According to r²SCAN, RhHf7Zr8O32 (space group P1) has a volume per atom of 11.3 Å³/atom.
Experiment gives MnPd (CuAuI type, P4/mmm) an ordered moment of 4.4 μB (for Mn, 298 K, neutron diffraction). At the OFR2 level, MnPd (space group P4/mmm) shows a maximum on-site magnetic moment of 3.83 Bohr magnetons, a μ0M of 0.00 T, an abs((N_↑ − N_↓)/(N_↑ + N_↓)) at EF of 0.00 % and an energy of the lowest non-ferromagnetic order relative to the ferromagnetic state of -243 meV per magnetic atom.